First-principles data

## OH-terminated α-cristobalite SiO2(101), 4.9 single SiOH/nm², reaction O-H* + SiH4 → O-SiH3* + H2 (first ligand exchange), slab model with a 1.63 nm² lateral cell
r2SCAN+rVV10 results
Bader charge of the reacting O atom at the transition state: -1.55 e
Bader charge of the reacting Si atom at the transition state: 2.88 e

## amorphous Al2O3 with 7.2×10¹⁴ OH/cm², reaction O-H* + SiMe2Cl2 → O-SiMe2Cl* + HCl (SiMe2Cl2 = dichlorodimethylsilane), 1.11 nm² of surface per supercell
r2SCAN+rVV10 results
remark: one patch of a glass that a learned potential made; the slab has a lower form
Bader charge of the reacting O atom at the transition state: -1.49 e
Bader charge of the reacting H atom at the transition state: 0.62 e
Bader charge of the reacting Si atom at the transition state: 2.96 e
Bader charge of the reacting Cl atom at the transition state: -0.75 e